Task: estimate the r²SCAN result for rock-salt hafnium carbide (space group Fm3̄m) ((110)-plane biaxial strain: -3%).
Answer: density of states within about 0.2 eV of the Fermi level 0.124 states/eV per atom, energy relative to the unstrained cell 43.42 meV/atom and mean in-plane stress, positive in tension -19.31 GPa

Q: What does PBE give for Ni₂AgCu (space group Fm3̄m) (remark: doubtful)?
A: The density of states within about 0.2 eV of the Fermi level is 1.299 states/eV per atom and the spin polarisation near the Fermi level is -56.99 %.

Task: estimate the PW91 result for TaNbC₂ (space group P4/mmm).
Answer: density of states within about 0.2 eV of the Fermi level 0.342 states/eV per atom and mean Fermi velocity 8.523 10⁵ m/s

Q: What does PBE give for PdCu₃ (space group Pmmm) (fixed PdNi₃ cell)?
A: The density of states within about 0.2 eV of the Fermi level is 0.322 states/eV per atom and the mean Fermi velocity is 7.756 10⁵ m/s.

Task: estimate the WC result for WMo (space group R3̄m) (under 3 GPa) (remark: doubtful: the k-mesh, or the interpolation on it, may be too coarse).
Answer: density of states within about 0.2 eV of the Fermi level 0.774 states/eV per atom and mean Fermi velocity 6.822 10⁵ m/s

Task: estimate the GFN1-xTB (tight binding) result for NbWS₄ (space group Cm) (+2.4% strain applied along the [001] axis).
Answer: density of states within about 0.2 eV of the Fermi level 0.727 states/eV per atom, energy relative to the unstrained cell 3.994 meV/atom and uniaxial stress, positive in tension 3.196 GPa

Task: estimate the vdW-DF-cx result for TaRuIrCo (space group Pmmm) (under 7.5 GPa).
Answer: density of states within about 0.2 eV of the Fermi level 0.816 states/eV per atom and mean Fermi velocity 4.112 10⁵ m/s

Q: What does LDA give for L12 NbCo₃ (space group Pm3̄m) (under 7.5 GPa)?
A: The density of states within about 0.2 eV of the Fermi level is 0.958 states/eV per atom and the mean Fermi velocity is 2.749 10⁵ m/s.

Q: What does optB88-vdW give for InBC (space group P6₃/mmc)?
A: The density of states within about 0.2 eV of the Fermi level is 0.252 states/eV per atom.

Task: estimate the LDA result for Ti₄In₂CN (space group P3̄m1).
Answer: density of states within about 0.2 eV of the Fermi level 0.398 states/eV per atom

Task: estimate the r²SCAN result for HfTaVN₃ (space group P3m1) (fixed HfTaNbN₃ cell).
Answer: density of states within about 0.2 eV of the Fermi level 0.598 states/eV per atom

Q: What does LAK give for K2CuMnF6 (space group Fm-3m)?
A: The density of states within about 0.2 eV of the Fermi level is 0.208 states/eV per atom, the spin polarisation near the Fermi level is 100 % and the largest spin moment on one atom is 4.285 μB.

Q: What does rev-vdW-DF2 give for marcasite FeTe2 (space group Pnnm) (remark: doubtful)?
A: The density of states within about 0.2 eV of the Fermi level is 0.119 states/eV per atom.

Q: What does PBEsol give for HfTi3 (space group P-6m2) (on the lattice of HfZr3)?
A: The density of states within about 0.2 eV of the Fermi level is 1.312 states/eV per atom and the mean Fermi velocity is 2.232 10⁵ m/s.

Q: What does PBE+D3(BJ) give for AlB4As5 (space group Fmm2)?
A: The density of states within about 0.2 eV of the Fermi level is 0.243 states/eV per atom.

Q: What does PBEsol give for Al4Te3 (space group R-3m)?
A: The density of states within about 0.2 eV of the Fermi level is 0.370 states/eV per atom.